First-principles data

Formula, Symmetry, Case, Method, Remark, Energy of formation [eV]
monoclinic BeZn6S4Te3, Cm, "neutral V_Zn (site 2 of 6), 28-atom supercell, elemental reference states", r²SCAN, -, 2.6
Ti2Mo2N3, I4/mmm, "neutral N vacancy (next to 4 Mo and 2 Ti), 35-atom cell, from the pure elements", SevenNet-l3i5 (machine-learned potential), -, 1.4
trigonal Cd2HgZn3S6, P3m1, "neutral Hg_Zn (site 2 of 3), 36-atom supercell, elemental reference states", MACE-MPA-0+D3(BJ) (machine-learned potential), -, 1.2
Pd8Zn2P, P4/mmm, "neutral Zn vacancy, 44-atom cell, from the pure elements", MACE-MPA-0 (machine-learned potential), -, 2.5
orthorhombic Si5C, Cmc2_1, "neutral F_i, 60-atom supercell, C-rich conditions", HSE, doubtful: it includes the strain energy of another functional's geometry, -2.9
tetragonal CaCu2Al2, P4/nmm, "neutral V_Al (5-fold site), 30-atom supercell, elemental reference states", r²SCAN, -, 1.3
triclinic Ta3Nb5P8, P1, "neutral Nb_Ta (site 1 of 2), 32-atom supercell, elemental reference states", r²SCAN, -, -0.2
rhombohedral KNa2Ag3P2, R-3m, "neutral V_K, 32-atom supercell, elemental reference states", vdW-DF3-opt2, doubtful: it includes the strain energy of another functional's geometry, 2.0